Task: estimate the DFT (r2SCAN) result for a neutral Pt vacancy defect in Cu3Au-type PtCu₃ (32-atom cell).
Answer: near-Fermi-level density of states (DOS, window half-width ≈ 0.4 eV) 0.409 states/eV per atom

Task: estimate the DFT (PBEsol) result for V₃Mo₃Si₂ (space group R32).
Answer: near-Fermi-level density of states (DOS, window half-width ≈ 0.4 eV) 0.505 states/eV per atom

Task: estimate the rev-vdW-DF2 result for Ti₄AuInC₂ (space group P6̄m2).
Answer: near-Fermi-level density of states (DOS, window half-width ≈ 0.4 eV) 0.618 states/eV per atom

Q: What does DFT (r2SCAN) give for Cu₃AuLi₁₆ (space group I4/m)?
A: The near-Fermi-level density of states (DOS, window half-width ≈ 0.4 eV) is 0.353 states/eV per atom and the formation energy referenced to the I4/m phases of AuLi₄ and CuLi₄ is 0.452 meV atom⁻¹.

Task: estimate the r2SCAN+SOC result for Hf substituting for Ti in TiTaCr4 (space group F-43m) (1 in 4).
Answer: near-Fermi-level density of states (DOS, window half-width ≈ 0.4 eV) 0.680 states/eV per atom

Q: What does optPBE-vdW give for Sn substituting for Nb (site 1 of 3) in 4H-NbSe2 (space group P-6m2) (1 in 16) (remark: doubtful: the cells may differ in a second way, such as a distortion that only some of them made, so their differences needn't come from the stated change)?
A: The near-Fermi-level density of states (DOS, window half-width ≈ 0.4 eV) is 0.728 states/eV per atom.

Q: What does r2SCAN+D3(BJ) give for ordered NbMoS₃.₅Se₀.₅ (space group Pm)?
A: The near-Fermi-level density of states (DOS, window half-width ≈ 0.4 eV) is 0.488 states/eV per atom.

Task: estimate the r2SCAN+SOC result for a neutral Si vacancy defect (14-fold site) in Ti₂NbSi₆ (space group C222) (36-atom cell).
Answer: near-Fermi-level density of states (DOS, window half-width ≈ 0.4 eV) 0.391 states/eV per atom